{"formula": "Ni2Cl3Br", "sg": "C2/m", "case": "+2% biaxial strain in the (001) plane", "xc": "DFT-LDA", "orientationally averaged effective hole mass (harmonic average) [mₑ]": 1.107, "maximum local spin moment [μB]": 1.403}